Within r2SCAN, the neutral V_N defect (site 2 of 2) in Hf5TiC2N4 [P-3m1] (36-atom cell) is found to have an electronic density of states near the Fermi level (within about 0.4 eV) of 0.262 states/eV per atom. A neutral Rh vacancy (site 1 of 3) in Sr2Rh4Sn3Bi [P-4m2] (30-atom cell) was studied in HSEsol, where its electronic density of states near the Fermi level (within about 0.4 eV) equals 0.415 states/eV per atom. Within PBEsol+D3(BJ), the (010) surface of MgCd2STe2 [Cm] (4.4 Å film) (remark: doubtful: it includes the strain energy of another functional's geometry) is found to have an E_surf of 0.52 J m⁻². Mg6Rh2Pd [P-3m1] was studied in WC, where its computed energy band gap equals 0.00 eV. Ta substituting for Zr (next to 2 C and 4 N) in Hf3Zr3CN3 [P1] (1 in 9) was studied in r2SCAN, where its substitutional energy equals 1.29 eV. Within PBEsol+SOC, the neutral V_Cd defect (site 3 of 5) in MgCd5S6 [P3m1] (48-atom cell) (remark: doubtful: the moment doesn't fit the electron count, so bands are partly filled on this k-mesh) is found to have a M_tot per cell of 1.544 μ_B, a max. atomic spin moment ms of 0.231 μ_B and a largest orbital moment magnitude on any atom of 0.002 μ_B. Within PBEsol, the neutral V_Cr defect (site 2 of 3) in Cr3NbTi2N6 [P3m1] (48-atom cell) is found to have an electronic density of states near the Fermi level (within about 0.4 eV) of 0.531 states/eV per atom, a spin polarisation of the electronic states near the Fermi level of 24.32 %, a M_tot per cell of 23.96 μ_B and a max. atomic spin moment ms of 2.091 μ_B. A slab cut parallel to the (001) plane of Nb8Pd (about 14 Å thick ({110} on the underlying cubic axes), with Zr for the outermost Nb) was studied in HSE06, where its computed energy band gap equals 0.00 eV. Within MACE-MPA-0 (machine-learned potential), MgBiO3 [R-3] is found to have a frequency of the lowest Γ-point optical mode (negative values denote imaginary frequencies) of 89.77 cm⁻¹. Zr2TiIr2In3 [Amm2] was studied in MACE-MPA-0 (machine-learned potential), where its E_f equals -0.56 eV per atom. Within LDA, Cr6AlP [Pm-3] is found to have an electronic density of states near the Fermi level (within about 0.4 eV) of 0.691 states/eV per atom. A slab cut parallel to the (110) plane of HfCu2In (about 9 Å thick, with Au for the outermost Cu) was studied in PBEsol, where its computed energy band gap equals 0.00 eV. Within r²SCAN+D4, InSiTe3 [P-31m] is found to have a computed smallest direct gap of 0.994 eV. Within PET-OMat-S (machine-learned potential), Pt8SeS7 [P1] is found to have an incompressibility of 138 GPa. Within PET-OMat-S (machine-learned potential), Cu2CdSiS2Te2 [Fmm2] (remark: without LO-TO splitting) is found to have a highest-frequency Γ mode without LO–TO splitting of 416 cm⁻¹. Within SCAN, the neutral Nb_Ir defect (next to 11 Ir and 1 Nb) in NbIr8 [I4/mmm] (27-atom cell, Nb-rich) (remark: doubtful: it includes the strain energy of another functional's geometry) is found to have a ΔEf of -1.76 eV.